Computed values

Ti2WMoC4 (space group C2/m) by SevenNet-l3i5 (machine-learned potential) -> mean atomic volume 10 Å³/atom
BaSrAg6In (space group P3m1) by OFR2 -> formation energy from the elements -0.2 eV/atom
In5Ga3TeSe7 (space group Pm), neutral Se vacancy (site 3 of 7), 32-atom cell by r2SCAN+D3(BJ) -> average outward displacement of the defect's nearest neighbors -0.139 Å, maximum host-atom displacement Δr_max 0.513 Å
CdGa2GeO6(001) surface (space group C2/c), 5.2-Å-thick slab by r²SCAN -> IP 7.1 eV
UHg2(11-20) surface (space group P6/mmm), 5.1-Å-thick slab by HSE06 (remark: doubtful) -> workfunction 3.8 eV
Cd5Hg3Se4Te4 (space group Pm), Cl dopant on a Te site (Cl_Te) (site 1 of 4), substituted fraction x = 1/8 by HSE06 (remark: doubtful: it includes the strain energy of another functional's geometry) -> ΔE_sub 0.1 eV
Mo4S5Se2Te, neutral Mo vacancy (V_Mo) (next to 5 S and 1 Te) in a sheet, periodic cell with 36 atoms by r²SCAN (remark: doubtful) -> workfunction 5.1 eV
Mo3VSe3Te5 (space group P3m1), neutral Se vacancy (Vac_Se) (site 1 of 3), pure-element reservoirs, 36-atom supercell by r2SCAN+rVV10 (remark: doubtful: it includes the strain energy of another functional's geometry) -> formation energy 0.9 eV